We ran DFT (PBEsol) on Ru3Ag intermetallic in P4/mmm and found that its lowest optical phonon at the zone centre (negative if imaginary) is 113.6 cm⁻¹. When ruthenium nickel germanide (RuNiGe2) in P2_1 is calculated with SevenNet-l3i5 (machine-learned potential), the lowest optical phonon at the zone centre (negative if imaginary) is 84.97 cm⁻¹. When GeSi2C2Sn in Cm is calculated with SevenNet-0 (machine-learned potential) (remark: doubtful: it relaxed to a cell whose proportions differ from the given one's by over 8%), the lowest optical phonon at the zone centre (negative if imaginary) is 103.5 cm⁻¹. When ordered MoS1.5Te0.5 in Cm is calculated with PET-OMat-S+D3(BJ) (machine-learned potential), the lowest optical phonon at the zone centre (negative if imaginary) is 72.49 cm⁻¹.